- sodium lithium copper carbide Na₂LiCu₃C₆ [#155]: DFT-r2SCAN conduction-band effective mass 0.40 m_e
- Y₂OS₂ [#129], lattice fixed to that of Bi₂OS₂: TASK conduction-band effective mass 0.44 m_e
- HgAg₂GeSSe₃ [#8]: DFT-r2SCAN (remark: doubtful: the gap is so narrow that the bands may be inverted) conduction-band effective mass 0.06 m_e
- HgZn4SeTe4 [Cm], at 1.5 GPa: DFT-r2SCAN conduction-band effective mass 0.10 m_e
- CuAuAl2Se4 [I-4], at 2 GPa: MVS conduction-band effective mass 0.19 m_e
- indium mercury gallium fluoride InHgGaF₆ [#149]: DFT-PBEsol conduction-band effective mass 0.50 m_e
- ZrSi₅Ge₆ [#21]: DFT-r2SCAN conduction-band effective mass 0.42 m_e
- LuBa₂O₃F [#129]: DFT-r2SCAN conduction-band effective mass 0.67 m_e
- CdMg4Se3Te2 [Cm]: DFT-PBEsol conduction-band effective mass 0.16 m_e
- rubidium indium phosphide RbInP [#12]: DFT-r2SCAN (remark: doubtful) conduction-band effective mass 0.34 m_e
- magnesium mercury cadmium selenide Mg₂HgCdSe₄ [#157]: MS0 conduction-band effective mass 0.12 m_e
- C6H5BrN2 [P-1]: DFT (LDA) (remark: doubtful) conduction-band effective mass 6.06 m_e
- AgZnVO4 [I-4]: DFT-PBEsol conduction-band effective mass 1.34 m_e
- strontium calcium zirconium oxide SrCaZr₃O₈ [#8]: DFT-r2SCAN conduction-band effective mass 1.18 m_e
- silver copper aluminum sulfide AgCuAl₂S₄ [#121], (001) in-plane biaxial strain of +1.5%, no out-of-plane cell relaxation: SCAN conduction-band effective mass 0.24 m_e
- scandium lanthanum aluminum oxide ScLaAl₂O₆ [#164]: DFT (LDA) conduction-band effective mass 0.42 m_e
- barium palladium oxide BaPdO₃ [#194]: DFT-r2SCAN conduction-band effective mass 1.06 m_e
- Al₄InAs₄Sb [#160]: DFT-PBEsol conduction-band effective mass 0.08 m_e
- lithium calcium lutetium fluoride LiCaLuF₆ [#143], -0.8% uniaxial deformation along [11̄00]: DFT-PBEsol (remark: doubtful: the differences between the cells may be largely numerical noise or rounding) conduction-band effective mass 0.55 m_e
- Cs2SiS3 [C2/m], +2% uniaxial strain along [100]: DFT-HSE06 conduction-band effective mass 1.30 m_e
- magnesium cadmium zinc sulfide MgCdZnS₃ [#186]: DFT-r2SCAN conduction-band effective mass 0.20 m_e
- ordered Mo₀.₇₅W₀.₂₅S₃ [#8]: r2SCAN+rVV10 conduction-band effective mass 1.00 m_e
- zirconium platinum phosphide Zr₃Pt₄P₄ [#121]: DFT-r2SCAN conduction-band effective mass 0.25 m_e
- Ga₂SrAsPO₇ [#146]: DFT-PBEsol conduction-band effective mass 2.08 m_e